Compound & Symmetry & System & Theory & Remark & E_form [eV/atom] \\
\hline
tetragonal Al2Ga4P3Sb3 & P-4m2 & P-4m2 site ordering, fraction of unlike pairs = 22% & MACE-MPA-0+D3(BJ) (machine-learned potential) & - & -0.23 \\
Cd6SSe2Te3 & C2 & - & GGA-PBE & - & -0.37 \\
rhombohedral Rh4TiScLi2 & R-3m & - & GGA-PBE & - & -0.61 \\
cubic Ga2NiMn & Fm-3m & - & MACE-MPA-0 (machine-learned potential) & - & -0.19 \\
CrFePt2 & Pmmm & - & r²SCAN & doubtful: it includes the strain energy of another functional's geometry & -0.37 \\
monoclinic ordered In1.5Al0.5O3 & Cm & - & MACE-MPA-0+D3(BJ) (machine-learned potential) & - & -2.02 \\
trigonal AlInNAs & P3m1 & - & GGA-PBEsol & - & -0.16 \\
TlInV2O6 & R-3 & R-3 order with 100% unlike pairs & GGA-PBE & - & -1.59 \\